{"formula": "trinickel boride(010)", "sg": "Pnma, no. 62", "xc": "RPBE", "remark": "on (010), C next to B and Ni, O to Ni", "RPBE activation energy for CO dissociation from the gas phase [eV]": 0.89, "RPBE activation energy for CO* dissociation [eV]": 2.55, "CO dissociation TS energy (RPBE) [eV]": 0.89, "dissociative chemisorption energy of CO with fragments on neighbouring sites at the RPBE level [eV]": 0.08}
{"formula": "TmNi4In", "sg": "F-43m", "case": "(100) surface", "xc": "RPBE", "remark": "on (100), nearest to Ni", "RPBE activation energy for CO dissociation from the gas phase [eV]": 0.17, "RPBE activation energy for CO* dissociation [eV]": 1.82, "CO dissociation TS energy (RPBE) [eV]": 0.17, "dissociative chemisorption energy of CO with fragments on neighbouring sites at the RPBE level [eV]": -0.94}
{"formula": "SmNi4Si(110)", "sg": "Cmmm, no. 65", "xc": "RPBE", "RPBE activation energy for CO dissociation from the gas phase [eV]": 0.00, "RPBE activation energy for CO* dissociation [eV]": 1.27, "CO dissociation TS energy (RPBE) [eV]": -0.71, "RPBE molecular adsorption energy of CO [eV]": -1.98, "dissociative chemisorption energy of CO with fragments on neighbouring sites at the RPBE level [eV]": -2.41}